Simulation summary

We ran Boltzmann equation in r2SCAN on RhBO₃ (space group R-3c, #167) (temperature: 500) and found that its isotropic average of the lattice thermal conductivity tensor at 500 K (Boltzmann transport, r2SCAN meta-GGA) is 33.67 W/m·K, its smallest principal value of the lattice thermal conductivity tensor at 500 K from the Boltzmann transport equation with r²SCAN is 31.09 W/m·K, its κL,max/κL,min at 500 K (r2SCAN, BTE) is 1.12, its mean fractional phonon linewidth at T = 500 K from r²SCAN Boltzmann transport calculations is 1.10 % and its proportion of κL due to wave-like phonon tunnelling at 500 K (Boltzmann equation, r2SCAN) is 1.00 %.